First-principles data

rev-vdW-DF2 run on Ru(CH3NC(CH3)NCH2)(Me-amd) adsorbed on Ru(10-11), Me-amd: N,N'-dimethylacetamidinate finished: shortest Ru-Ru bond length at the adsorbate/surface interface = 2.58 Å, shortest C–Ru bond length between adsorbate and surface = 2.13 Å, shortest N–Ru bond length between adsorbate and surface = 2.03 Å, longest intra-adsorbate Ru-N bond length = 2.12 Å, longest intra-adsorbate C-N bond length = 1.48 Å, C–C bond length in the adsorbate = 1.51 Å
DFT-PBEsol run on Al on Hf's site in a stack of amorphous HfO2 between TaN(001) electrodes with 4.8 more O per nm², 2.7 Å from the electrode's outer plane at interface 1, at a site bonded to 1 N + 6 O, 8.0×10¹³ per cm² (remark: one site in one model; includes a wider rearrangement of the stack; only its sign was checked against measurements) finished: change in n-type Schottky barrier height, ΔSBH_n (positive with rising EWF) = 0.11 eV
DFT-HSE06 run on monoclinic HfO2, Y incorporated on the Hf sublattice, charge 0, spin 1/2, about C1 symmetry, nucleus: Hf with 7 O at 2.04 to 2.22 Å, 2.14 Å from the atom with the most spin, mean of 2 alike (remark: a lower, rearranged state exists; the isotropic part lacks core polarization) finished: hafnium-177 hyperfine interaction tensor eigenvalue closest to zero = -16.3 MHz, principal component of A(¹⁷⁷Hf) with the second-largest magnitude = -17.5 MHz, ¹⁷⁷Hf HFC principal value A_ii (greatest in magnitude) = -19.1 MHz
RPBE//rev-vdW-DF2 run on cyclo[CH(SiCl)CHCHCHCH](a) → cyclo[CH(Si)CHCHCHCH](a) + Cl(a) step on a TaSi2(10-12) slab with Si termination (remark: not checked against measurements) finished: reaction energy E_rxn, non-interacting separate adsorbates = -0.51 eV
DD-PBE0 on HSE06 geometries run on diamond cubic Si [Fd-3m], substitutional Tc dopant, charge +1, spin 1, about Td symmetry, nucleus: Tc with 4 Si at 2.41 to 2.42 Å, part of the defect and with the most spin (remark: transition-metal guests' couplings missed their lab check; not fully relaxed; the orbital term is left out, and may be large) finished: isotropic ⁹⁹Tc hyperfine coupling a = -122 MHz, axial ⁹⁹Tc hyperfine coupling b (A∥ = a + 2b) = 0.00 MHz
r2SCAN on HSE06 geometries run on 4H-SiC, Cl incorporated on the C sublattice neighboring a vacancy on the Si sublattice, 4H polytype, charge +2, spin 3/2, on the hexagonal site of Si and the quasi-cubic site of C, about Cs symmetry, nucleus: Si with 4 C at 1.85 to 1.90 Å, 1.85 Å from the atom with the most spin, mean of 2 alike (remark: a state with opposed spins is lower; the ground state is unsure) finished: atomic spin population (Voronoi partitioning) = 0.007 electrons
ωB97M-V//ωB97X-D3(BJ) run on dissociative ionization of gas-phase Ta(SiH3)F4 by electron impact to give Ta(SiH3)F3⁺ + F + 2e⁻ (remark: not checked against measurements) finished: 0 K thermochemical threshold energy = 13.21 eV
harmonic transition-state theory on RPBE//rev-vdW-DF2 run on splitting of chemisorbed SiH2F2 into adsorbed SiHF2 and a hydrogen adatom on Si-terminated C54-type TiSi2(111) (remark: the path may rise further; only an estimate, as no saddle converged) finished: base-10 logarithm of the per-site reverse rate constant in s⁻¹ at 300 °C and unit coverages = 9.4, log10 of the reactive uptake coefficient per gas-surface collision at T = 300 °C = -6.0
DFT-r2SCAN run on asymmetric 44.4° grain boundary (1 -11 5)/(-1 -1 1) (Σ21) in CsCl-type IrAl finished: largest Voronoi-vertex distance to the nearest nucleus = 2.22 Å
transition-state theory on rev-vdW-DF2//r2SCAN+rVV10 run on a-Al2O3 (7.2 OH/nm²), reaction O-H* + Hf(MeCp)2Me2 → O-Hf(MeCp)Me2* + MeCpH (Hf(MeCp)2Me2 = dimethylbis(methylcyclopentadienyl)hafnium), 10 Pa gas pressure, 2.22 nm² cell (remark: this method missed its lab check on sticking probabilities; includes a surface proton's move; one patch of a glass that a learned potential made; the slab has a lower form; with estimated vibrations) finished: common logarithm of the forward reaction rate coefficient (per second, from the adsorbed state) at 250 °C = 2.9
HSE06 on r2SCAN geometries run on In-Ga-Zn oxide (amorphous, 1:3:6 metal atomic ratio), Zn atom (bonded to 4 O; to 5 O without the defect; 2.53 Å from the defect) at an O vacancy (charge 0; the missing O was bonded to 2 Ga and 2 Zn; nearest metals Ga at 1.4 Å, Ga at 1.6 Å, Zn at 2.1 Å, Zn at 2.5 Å and Zn at 3.3 Å) (remark: such values missed their lab check; a learned potential made the glass) finished: ⁶⁷Zn C_Q = 39.3 MHz
ωB97M-V//ωB97X-D3(BJ) run on gaseous TeS, name: tellurium monosulfide finished: Te 5p weight in the hole orbital created by vertical ionization = 52 %, S 3p weight in the hole orbital created by vertical ionization = 47 %, r_rms (ionized orbital, vertical ionization) = 1.9 Å